Calculated properties

GaAs (gallium(III) arsenide), complex of antisite As on the Ga sublattice and antisite Ga on the As sublattice, charge -1, spin 1/2, about C3v symmetry, nucleus: As with 3 Ga at 2.46 Å and 1 As at 2.52 Å, with the most spin, mean of 3 alike by PBEsol on HSE06 geometries (remark: this charge is never the stable one; the isotropic part lacks core polarization; in a test radical the isotropic part was over 25% off the all-electron value) → isotropic ⁷⁵As hyperfine coupling a 212 MHz, axial ⁷⁵As hyperfine coupling b (A∥ = a + 2b) 34.6 MHz
hydroxylated bixbyite Y2O3(111) substrate with 3.1 × 10¹⁴ bridging OH groups/cm², Hf atom (in Cl3Hf; bonded to 3 Cl, and to 3 O of the surface) of reacted HfCl4 (split into Cl3Hf (on O and Y) and Cl (on Y)), coverage 0.52 per nm² by PBEsol ΔSCF on r2SCAN+rVV10 geometries (remark: not checked against measurements; other products may be lower; less sure for a transition metal in a compound) → core-level Hf 4f7/2 binding-energy shift (relative to Hf bonded to 4 Cl in gaseous HfCl4) -4.02 eV
HfSiO4/Si(001) interface with a nearby oxygen vacancy, 0.4 Å into the amorphous HfSiO4 from interface 1, the upper (001) face of Si against HfSiO4, total charge +2, reaction: H in the O vacancy + H on a nearby anion → the vacancy + H2 by HSE (remark: one path at one site in one model; not checked against measurements) → reverse barrier 0.65 eV
NiSi (nickel monosilicide) (space group Pnma), free-standing (010) slab, 0.67 nm thick,, 4 atomic layers, with 3.5 Cl atoms/nm² adsorbed in an ordered layer on the top face, 300 K, current along [001] by PBEsol on rescaled r2SCAN geometries (remark: not checked against measurements) → ballistic conductance per width 2.97 G₀/nm, ballistic conductance per cross-sectional area 0.346 ×10¹⁵ S/m², ratio to the bulk's ballistic conductance per area 0.677, ratio to the bulk's conductivity (at the same constant relaxation time) 0.338, ratio to the clean film's ballistic conductance (along the same crystal direction) 0.712
amorphous indium-zinc oxide (1:2 In:Zn), O atom (bonded to 2 In and 2 Zn; 2.70 Å from the defect) at an O vacancy holding one H (charge -1; as H on metal; the missing O was bonded to 2 In and 2 Zn; nearest metals Zn at 1.9 Å, In at 1.9 Å, Zn at 2.4 Å, In at 2.6 Å and Zn at 3.0 Å) by LAK on r2SCAN geometries (remark: such values missed their lab check; a learned potential made the glass; it may ionize in a larger cell; metals trap two of the electrons, and in HSE06 such forms are almost never as stable as charge +1) → quadrupole coupling C_Q of ¹⁷O -0.96 MHz
amorphous Ga2O3, O atom (bonded to 3 Ga at 1.85 to 1.95 Å) (the highest in coupling of 4 such), defect-free, quenched sample 7 by r²SCAN (remark: such values missed their lab check; a learned potential made the glass) → quadrupole coupling C_Q of ¹⁷O 5.86 MHz, field-gradient asymmetry η 0.34
Co_5/CH3–Si(111) (one CH3 on each top-layer Si atom), lowest flat-lying form by r2SCAN+rVV10 (remark: may include a change of the surface itself; an atom lies within the surface; the lowest form lies wholly beneath the top layer; the flat form isn't level) → shortest Co-Co distance within the cluster 2.64 Å, shortest distance to a surface Si atom 2.23 Å, net Bader charge on the cluster -1.31 e, net Hirshfeld spin moment on the cluster 4.3 μB, adhesion energy against the free cluster frozen in this shape (positive if bound) 13.84 eV
CHF3 adsorbed on bare Ta(110), coverage 0.81 per nm², intact by r2SCAN+rVV10 (remark: this method missed its lab check) → adsorption energy (negative if bound) -0.22 eV
oxygen vacancy with 2 incorporated hydrogen atoms near the interface of monoclinic HfO2(001) on amorphous SiO2, 2.5 Å into the monoclinic HfO2 from interface 1 by r²SCAN (remark: one site in one model; the passivant doesn't stay bonded at the defect; its depth differs with its charge; the same calculation in HSE06 missed its lab check) → transition level above valence band of monoclinic HfO2 (+4/+2) 1.23 eV
α-Al2O3 (space group R-3c), Ir on Al's site, charge -1, spin 1/2, about C1 symmetry, nucleus: O with 3 Al at 1.82 to 2.01 Å and 1 Ir at 2.08 Å, 2.08 Å from the atom with the most spin by PBEsol on HSE06 geometries → isotropic ¹⁷O hyperfine coupling a -8.97 MHz, axial ¹⁷O hyperfine coupling b (A∥ = a + 2b) -2.01 MHz, quadrupole coupling eQVzz/h of ¹⁷O 2.94 MHz, net spin on the atom (in its Voronoi cell) 0.009 electrons
gas-phase EI fragmentation SbCl2(NiPr2) + e⁻ → [SbCl(NiPr2)]⁺ + Cl + 2e⁻ by PBE0-D3(BJ)//ωB97X-D3(BJ) (remark: not checked against measurements) → thermochemical threshold energy at 0 K 10.09 eV
Ta at the Σ7 (321)[-111] symmetric tilt grain boundary in fcc Cu, one solute atom per 0.96 nm² by RPBE (remark: only its sign in r2SCAN was checked against measurements) → Rice-Wang change in the work of separation per solute atom (negative if embrittling) (solute left where the cleavage finds it) 1.09 eV
AlN (aluminum nitride), aluminum–nitrogen divacancy, net spin 0 μB at charge +2 and 1 μB at charge +1 by HSE (remark: the spin is unsure; may be a broken-symmetry spin state; such energies were too low in their lab check) → vertical emission energy if radiative (electron capture at charge +2) 3.70 eV, vertical photoionization energy (electron release from charge +1) 5.05 eV, vertical emission energy if radiative (hole capture at charge +1) 0.55 eV, vertical photoionization energy (hole release from charge +2) 1.89 eV
thermal ALD of Ru on Ru(0001) from Ru(hfac)2(CO)2, then CH3CH2OH, doses: 10 Pa for 2 s then 100 Pa for 10 s, with 5 s purges, hfac: hexafluoroacetylacetonate by a mean-field microkinetic model on optB88-vdW//rev-vdW-DF2 (worse than guessing on published processes) (remark: this model missed its lab check; the model has no sink for the precursor's carbon, so any that stays limits growth; no growth of Ru, with solid C favoured; that may be false, as this functional puts deposition too far uphill) → net Ru growth per cycle (100 °C) 0.00 atoms/nm², net Ru growth per cycle (200 °C) 0.00 atoms/nm², net Ru growth per cycle (300 °C) 0.00 atoms/nm², net Ru growth per cycle (400 °C) 0.00 atoms/nm²
free-standing (-111) slab of monoclinic (P21/c) HfO2 with 6 cation layers, with 2 H2O taken up on each face, doped with 1 Ti for Hf per 44 Å² cell, dopants in the second cation layer by PBEsol on r2SCAN+rVV10 geometries (remark: the same calculation in r2SCAN+rVV10 missed its lab check) → segregation energy from the film's middle (negative if favorable) -0.004 eV per Ti
NbB2 (space group P6/mmm), Zn migration by the vacancy mechanism, on Nb's site, paired with a vacancy of Nb by optB86b-vdW on r2SCAN geometries (remark: not checked against measurements) → solute-vacancy binding energy (positive if they attract) 0.05 eV
InP (indium(III) phosphide) (space group F-43m), ordered alloy formed by replacing 1 out of every 8 In atoms with Ga, neutral In7GaP8 cell of symmetry F-43m, in tension along [111], other stresses relaxed by RPBE → true tensile stress (at 13.8% tensile strain) 8.74 GPa, true tensile stress (at 15% tensile strain) 8.47 GPa
wurtzite GaN (space group P63mc), Cd on Ga's site next to Fe on Ga's site, charge -1, spin 5/2, about Cs symmetry, nucleus: Ga with 4 N at 1.90 to 1.96 Å, 3.2 Å from the atom with the most spin, mean of 2 alike by r2SCAN on HSE06 geometries → quadrupole coupling eQVzz/h of ⁶⁹Ga -10.2 MHz, net spin on the atom (in its Voronoi cell) 0.016 electrons
gaseous Cr(C16H22Si2) (C16H22Si2 has SMILES C[Si](C)(c1ccccc1)[Si](C)(C)c1ccccc1), from the crystal with space group Pnma, 4 formula units per primitive cell by rev-vdW-DF2 → dipole moment 0.39 D, mean Cr-C bond length 2.136 Å
monoclinic zirconium oxide, complex of substitutional Ta on the Zr site and substitutional Y on the Zr site, charge -1, spin 1/2, about C1 symmetry, nucleus: Y with 7 O at 2.18 to 2.37 Å, part of the defect, 3.34 Å from the atom with the most spin by r2SCAN on HSE06 geometries (remark: hardly checked against measurements for such a metal; the isotropic part lacks core polarization) → isotropic ⁸⁹Y hyperfine coupling a -0.60 MHz, axial ⁸⁹Y hyperfine coupling b (A∥ = a + 2b) -0.15 MHz
Nb-doped ZnO (P63mc, 1.39% of Zn sites substituted, 5.9×10²⁰ cm⁻³), periodic array of neutral dopants, at the undoped r2SCAN lattice, site symmetry m, no spin-orbit coupling by r²SCAN (remark: not checked against measurements; another form is close in energy, and other methods may prefer it) → dopant scattering potential for electrons (rms matrix element times cell volume, between states 0.40 Å⁻¹ apart and 0.54 eV from the band edge) 44 eV Å³
Ni-for-Cu substitution at the (211) twin boundary in θ-CuAl2, 1.36 solute atoms per nm² by LAK + Landauer transport (remark: the same calculation in r2SCAN missed its lab check on pure metals' clean boundaries; may include another fault beside the boundary; may not be converged) → specific resistance added to the clean boundary's 0.010 fΩ m², specific resistance 0.957 fΩ m², mean electron reflection probability 47.2 %, Landauer conductance per area 0.4926 ×10¹⁵ S/m²
monoclinic hafnium dioxide, complex of substitutional S on the O site and a vacant O site, charge -1, spin 1/2, on the O site with 3 Hf at a mean 2.08 Å and the O site with 3 Hf at a mean 2.08 Å, about C1 symmetry, nucleus: Hf with 7 O at 2.07 to 2.26 Å, 3.09 Å from the atom with the most spin by PBEsol on HSE06 geometries (remark: this charge is never the stable one) → net spin on the atom (in its Voronoi cell) 0.154 electrons
a regular Ge-Ge bond with added H and OH near the interface of GeO2 on Ge(001), 1.1 Å into the Ge from interface 1 by HISS (remark: one site in one model; a lower structure may be missing; not checked against measurements) → binding energy (positive if bound) relative to a free H atom and a free OH radical (charge 0 before and after) 4.91 eV, binding energy (positive if bound) relative to a free H atom and a free OH radical (Fermi level at the VBM of Ge) 4.91 eV, binding energy (positive if bound) relative to a free H atom and a free OH radical (Fermi level at mid-gap of Ge) 4.91 eV, binding energy (positive if bound) relative to a free H atom and a free OH radical (Fermi level at the CBM of Ge) 4.91 eV